r2SCAN meta-GGA predicts that a (0001)-oriented surface of hexagonal PaPt₃ in P6₃/mmc has a surface energy of 1.45 J/m².

r2SCAN meta-GGA gives a (101)-oriented surface of orthorhombic GeO₂ (germania) in Fdd2 (remark: perhaps lowered by a distortion) a surface energy of 0.65 J/m².

r2SCAN meta-GGA gives a (311)-oriented surface of cubic Ti₃Al₃C in Fd3̄m a surface energy of 1.93 J/m².

r2SCAN+rVV10 gives a (010)-oriented surface of monoclinic CuAlTeS in Cc a surface energy of 0.55 J/m².